DFT results

* W_ad on Si/W-terminated C11b-WSi2(110), ideal bulk termination: PBEsol + transition-state theory with r2SCAN vibrations (remark: the same calculation in r2SCAN missed its lab check on pure metals' adatoms; its lowest form is W on Si's site plus Si adatom; this ideal face wouldn't be stable in equilibrium; may not be converged with the cell's size) decimal logarithm of the thickness-weighted surface mass diffusivity δD in cm³/s at 100 °C, [-110] direction, in the stoichiometric crystal -64.9, decimal logarithm of the thickness-weighted surface mass diffusivity δD in cm³/s at 300 °C, [-110] direction, in the stoichiometric crystal -45.6, decimal logarithm of the thickness-weighted surface mass diffusivity δD in cm³/s at 400 °C, [-110] direction, in the stoichiometric crystal -40.2